Calculated properties

HSE06 on r²SCAN geometries run on underdense amorphous InGaZnO4 of density 5.24 g/cm³, Ga atom (bonded to 4 O; 3.80 Å from the defect) at interstitial H (charge -1; as a hydroxyl; nearest metals Ga at 2.5 Å, In at 2.6 Å, In at 2.8 Å, In at 2.8 Å and In at 3.1 Å) (remark: such values missed their lab check; a learned potential made the glass; metals trap two of the electrons, and in HSE06 such forms are almost never as stable as charge +1) finished: quadrupole coupling C_Q of ⁷¹Ga = -14.1 MHz
r2SCAN meta-GGA run on Ga2O3 in the amorphous phase, Ga atom (with a share of the trapped electrons; neighbours O at 1.83, 1.89 and 1.97 Å; nearest metal Ga at 2.45 Å; 1.73 Å from the defect) at an O vacancy (charge 0; the missing O was bonded to 3 Ga; nearest metals Ga at 1.3 Å, Ga at 1.7 Å, Ga at 3.0 Å, Ga at 3.2 Å and Ga at 3.3 Å) (remark: such values missed their lab check; a learned potential made the glass; includes a lasting rearrangement of the glass) finished: quadrupole coupling C_Q of ⁷¹Ga = -33.5 MHz, field-gradient asymmetry η = 0.24